DFT results

Compound  Space group  Method  Result
C2 Ti1 W1  P6_3/mmc  DFT (r2SCAN)  density 10.51 g/cm³; energy above competing phases 10 meV/atom; cohesive energy 7.57 eV/atom; states at Fermi level 0.09 per eV per atom
Ge2SiN4  Imma  DFT (r2SCAN)  density 5.81 g/cm³; cohesive energy 4.90 eV/atom
N2 Na1 Re1  P6_3/mmc  r2SCAN+rVV10  density 9.53 g/cm³; energy above competing phases -214 meV/atom; cohesive energy 5.18 eV/atom
Os2Si  P-3m1  r2SCAN+rVV10  density 16.95 g/cm³; cohesive energy 7.38 eV/atom; states at Fermi level 0.468 per eV per atom
Mg16 S1 Te31 Zn16  Cmm2  HSEsol  density 4.65 g/cm³; energy above competing phases 28 meV/atom
Al1 B2 Ga1 O6  P2/c  DFT (r2SCAN)  density 4.32 g/cm³; energy above competing phases 4 meV/atom; cohesive energy 6.23 eV/atom
SrNdGaO4  Aem2  DFT (r2SCAN)  density 6.66 g/cm³; energy above competing phases 3 meV/atom
BaRh2Sn  P63/mmc  DFT (r2SCAN)  density 7.57 g/cm³; cohesive energy 4.53 eV/atom; states at Fermi level 0.645 per eV per atom